{"formula": "amorphous In-Ga-Zn oxide (In:Ga:Zn = 2:1:2)", "case": "Ga atom (neighbours O at 1.84, 1.91, 2.07 and 2.20 Å; H at 1.68 Å; nearest metal Zn at 2.91 Å; 1.68 Å from the defect) at an O vacancy holding one H (charge +1; as H on metal; the missing O was bonded to 1 In, 1 Ga and 1 Zn; nearest metals Ga at 1.8 Å, Zn at 1.9 Å, In at 2.2 Å, In at 3.5 Å and Ga at 3.5 Å)", "xc": "r²SCAN", "remark": "such values missed their lab check; a learned potential made the glass", "quadrupole coupling C_Q of ⁷¹Ga [MHz]": -19.8, "field-gradient asymmetry η": 0.84}
{"formula": "amorphous InGaZnO4 of low density (5.53 g/cm³)", "case": "Ga atom (neighbours O at 1.81, 1.81 and 1.87 Å; H at 1.66 Å; nearest metal Zn at 3.03 Å; 1.66 Å from the defect) at an O vacancy holding one H (charge +1; as H on metal; the missing O was bonded to 2 In and 1 Ga; nearest metals Ga at 2.0 Å, In at 2.1 Å, In at 2.7 Å, Ga at 3.0 Å and Zn at 3.3 Å)", "xc": "r²SCAN", "remark": "such values missed their lab check; a learned potential made the glass", "quadrupole coupling C_Q of ⁷¹Ga [MHz]": 16.6, "field-gradient asymmetry η": 0.63}
{"formula": "amorphous In-Ga-Zn oxide (In:Ga:Zn = 4:1:1)", "case": "Ga atom (bonded to 5 O; 3.87 Å from the defect) at an O vacancy holding one H (charge -1; as H on metal; the missing O was bonded to 3 In and 1 Ga; nearest metals In at 1.6 Å, In at 1.7 Å, In at 2.5 Å, In at 3.3 Å and In at 3.4 Å)", "xc": "r²SCAN", "remark": "such values missed their lab check; a learned potential made the glass; it may ionize in a larger cell; metals trap two of the electrons, and in HSE06 such forms are almost never as stable as charge +1", "quadrupole coupling C_Q of ⁷¹Ga [MHz]": 14.5, "field-gradient asymmetry η": 0.51}
{"formula": "amorphous Ga₂O₃", "case": "Ga atom (bonded to 4 O; 3.42 Å from the defect) at an O vacancy (charge 0; the missing O was bonded to 3 Ga; nearest metals Ga at 1.4 Å, Ga at 1.6 Å, Ga at 2.1 Å, Ga at 3.0 Å and Ga at 3.4 Å)", "xc": "r²SCAN", "remark": "such values missed their lab check; a learned potential made the glass", "quadrupole coupling C_Q of ⁷¹Ga [MHz]": -13.3, "field-gradient asymmetry η": 0.30}